Simulation summary

- wurtzite CoO(0001) with 5.7 bridging OH per nm² (a model of cobalt's native oxide), reaction O-H* + HfCl4 → O-HfCl3* + HCl at a full inhibitor layer of acetic acid (bound by AcOH + OH* → C2H3O2* + H2O; 5.7 per nm²), less one molecule per cell,, 1.40 nm² cell: HSE06-D3(BJ)//r2SCAN+rVV10 (remark: not checked against measurements) reaction energy between isolated reactants and isolated products -0.61 eV
- the reaction MoNCl4* + H* → MoNCl3* + HCl* on Mo/N-terminated β-Mo2N(001): r2SCAN+rVV10//rev-vdW-DF2 (remark: this method puts whole depositions too far uphill) energy change of the surface reaction, each species adsorbed on its own 0.86 eV
- the reaction CH2C(C)O* → CH2* + CCO* on Ru(0001): rev-vdW-DF2 (remark: not checked against measurements) energy change of the surface reaction, each species adsorbed on its own -0.27 eV
- Al–Cl bond scission of AlCl* to Al* + Cl* over Co(0001): r2SCAN+rVV10//rev-vdW-DF2 (remark: this method puts whole depositions too far uphill) energy change of the surface reaction, each species adsorbed on its own 0.56 eV
- elementary step *CH3CH2CH2 → *CH3CHCH2 + *H on the Ni/Si-terminated (010) facet of NiSi in the cell setting with b < a < c: rev-vdW-DF2 (remark: not checked against measurements) energy change of the surface reaction, each species adsorbed on its own -0.44 eV
- loss of one F atom from adsorbed AlFI to the surface, forming AlI* and F*, on Al-terminated Al3Ti(110): rev-vdW-DF2 (remark: this method puts whole depositions too far uphill) energy change of the surface reaction, each species adsorbed on its own 0.48 eV
- bare Mo(110), reaction Ru(tmm)(CO)3 → C7H5O3Ru* + H* (by C-H scission; Ru(tmm)(CO)3 = tricarbonyl(trimethylenemethane)ruthenium) at a full inhibitor layer of trimethoxy(propyl)silane (bound by Si(nPr)(OMe)3 → SiC5H13O2* + CH2O* + ½ H2; 2.0 per nm²), 1.54 nm² cell: rev-vdW-DF2//r2SCAN+rVV10 (remark: not checked against measurements) ΔE_rxn (separated reactants → adsorbed products) -0.22 eV
- bare TiSi2 (C54) (001), reaction HfCl4 → HfCl3* + Cl*, lateral cell area: 1.57 nm²: RPBE//r2SCAN+rVV10 (remark: not checked against measurements; other bonds change too; the product is barely a minimum; the slab has a lower form) ΔE_rxn (separated reactants → adsorbed products) -1.62 eV
- splitting of W(CH3)5* into co-products W(CH3)4* and CH3* on the (110) face of tungsten: RPBE//rev-vdW-DF2 (remark: this method puts whole depositions too far uphill) energy change of the surface reaction, each species adsorbed on its own -0.68 eV
- the reaction Sc(CH3CH(CH2)CH3)Cp2* + H* → ScCp2* + CH3CH(CH3)CH3* on Al/Sc-terminated Al3Sc(111): r2SCAN+rVV10//rev-vdW-DF2 (remark: this method puts whole depositions too far uphill; a pose with a barely broken bond is lower) energy change of the surface reaction, each species adsorbed on its own -0.76 eV
- hydroxylated monoclinic ZrO2(-111), with 4.5 bridging OH per nm², reaction Ru(tmm)(CO)3 → Ru(tmm)(CO)2* + CO (Ru(tmm)(CO)3 = tricarbonyl(trimethylenemethane)ruthenium) at a full inhibitor layer of bis(dimethylamino)dimethylsilane (bound by SiMe2(NMe2)2 + H* → SiC4H12N* + C2H7N; 2.3 per nm²), less one molecule per cell,, 1.33 nm² cell: ωB97M-V//r2SCAN+rVV10 (remark: not checked against measurements) ΔE_rxn (separated reactants → adsorbed products) -0.24 eV, reaction energy between isolated reactants and isolated products -0.10 eV
- bare In0.5Ga0.5As(110), etch step *InF2 + HF(g) → *InF2-F + H (on 1 As) (HF splitting its H-F bond; once the site has reacted with 2 HF), 1.46 nm² cell: HSE06-D3(BJ)//r2SCAN+rVV10 (remark: not checked against measurements; the alloy is an ordered stand-in) E(product) − E(separated reactants) -0.55 eV
- the reaction SiH3OH* → SiH2OH* + H* on Si-terminated Mo5Si3(110): rev-vdW-DF2 (remark: not checked against measurements) energy change of the surface reaction, each species adsorbed on its own -0.68 eV
- model native oxide of Mo: a-MoO3, 4.1 OH nm⁻², reaction O-H* + MoOCl4 → O-MoCl4(OH)*, lateral cell area: 1.46 nm²: HSE06-D3(BJ)//r2SCAN+rVV10 (remark: not checked against measurements; one patch of a glass that a learned potential made) ΔE_rxn (separated reactants → adsorbed products) 0.04 eV
- (110)-oriented silicon in which every top surface atom carries one F atom, etch step (*Si)SiF3 + *Si-F → *Si-*Si + SiF4(g) (SiF4 leaving, with a neighbour's F; once the site has reacted with 2 F2), periodic slab with a lateral area of 1.25 nm²: HSE06-D3(BJ)//r2SCAN+rVV10 with a ωB97M-V cluster correction (remark: r2SCAN+rVV10 missed its lab check on desorption; may include the relief of strain in an etched pit) ΔE_rxn (to separated products) -0.75 eV, energy required to desorb the volatile reaction product 0.30 eV
- cyclo[CH2CHCHCHCHCHCHCH]_ad + O_ad → cyclo[CCHCH2CHCHCHCHCH]_ad + OH_ad on the (111) surface of Cu: optB88-vdW//rev-vdW-DF2 (remark: not checked against measurements) energy change of the surface reaction, each species adsorbed on its own 0.32 eV
- the reaction HfCl4* + Si* → HfCl3* + SiCl* on Si-terminated HfSi(210) (axes b < c < a): r2SCAN+rVV10//rev-vdW-DF2 (remark: this method puts whole depositions too far uphill) energy change of the surface reaction, each species adsorbed on its own 0.65 eV
- surface decomposition of SiH2Br* to SiHBr* + H* on the Si termination of tetragonal-phase WSi2(112): r2SCAN+rVV10//rev-vdW-DF2 (remark: not checked against measurements; the surface itself rearranges) energy change of the surface reaction, each species adsorbed on its own -0.54 eV
- SiI2CH2CHCH2 dissociation into CH2CHCH2 and SiI2 on the Ni-terminated (100) surface of δ-Ni2Si (lattice axes b < a < c): RPBE//rev-vdW-DF2 (remark: not checked against measurements; a bond is so stretched that an adsorbate may be little more than its pieces) energy change of the surface reaction, each species adsorbed on its own 0.27 eV
- hydroxylated rutile SnO2(110), with 4.7 terminal OH and 4.7 bridging OH per nm², reaction SiMe3(NMe2) → SiC5H15N(H)* (in which the surface's O-H bond parts, with what it took from the surface in brackets; SiMe3(NMe2) = (dimethylamino)trimethylsilane), lateral cell area: 1.29 nm²: r2SCAN+rVV10 (remark: not checked against measurements; sensitive to the slab's thickness) ΔE_rxn (separated reactants → adsorbed products) -1.00 eV
- hydroxylated anatase TiO2(001), with 4.7 terminal OH per nm², reaction O-Ti(OiPr)3* + H2O → O-Ti(OH)(OiPr)2* + iPrOH (co-reactant's ligand exchange; following O-H* + Ti(OiPr)4 → O-Ti(OiPr)3* + iPrOH; the grafted Ti is bonded to one O and one OH of the surface), 1.28 nm² cell: r2SCAN+rVV10 (remark: not checked against measurements; other bonds change too) energy of the separated products relative to the separated reactants 0.43 eV, energy change from separated reactants to products still adsorbed on the surface -0.16 eV, energy cost of desorbing the gaseous product from the surface 0.60 eV
- loss of one H atom from adsorbed AlH3Cl to the surface, forming AlH2Cl* and H*, on Al-terminated RuAl(100): r2SCAN+rVV10//rev-vdW-DF2 (remark: this method puts whole depositions too far uphill) energy change of the surface reaction, each species adsorbed on its own 0.69 eV
- surface reaction Al(CH3)3Cl* + Ta(CH3)3Cl* ⟶ Ta(CH3)4Cl* + Al(CH3)2Cl* on the Al-terminated Al3Ta(110) slab: RPBE//rev-vdW-DF2 (remark: this method puts whole depositions too far uphill) energy change of the surface reaction, each species adsorbed on its own 0.72 eV
- elementary step Ta(NH2)F2* → Ta(NH)F2* + H* on the N-terminated (10-11) surface of ε-phase TaN: rev-vdW-DF2 (remark: this method puts whole depositions too far uphill) energy change of the surface reaction, each species adsorbed on its own -1.07 eV